Calculated properties

[SevenNet-l3i5 (machine-learned potential)] TiTaRu2 (P4/mmm, No. 123): E_f = -0.58 eV/atom
[PBEsol] D022 TiAl3: basal-plane resistivity due to electron-phonon scattering at 300 K = 9.699 μΩ cm, c-axis ρe-ph at 300 K = 10.48 μΩ cm, λep = 0.161, mean free path of electrons at 300 K = 15.37 nm [measured: TiAl3 (I4/mmm): resistivity 20 μΩ cm (film, approximate value)]